- cobalt (Co) (P6<sub>3</sub>/mmc), Y_Co at a basal <a>-type edge dislocation, Burgers vector b = 1/3⟨11-20⟩, dislocation line ∥ ⟨1-100⟩, glide plane (0001), defect spacing along the line 8.7 Å: RPBE distance from Y to its nearest atom (at the core) 2.65 Å, Löwdin charge of Y (at the core) -0.47 e, Hirshfeld moment of Y (at the core) 0.29 μB, distance of its best site from the core's centre 2.2 Å, excess Voronoi volume of its best site in the clean core 5.4 %